First-principles data

[HSE06+D3] rhombohedral SnGeSe3 [No. 146]: heat of formation = -0.3 eV atom⁻¹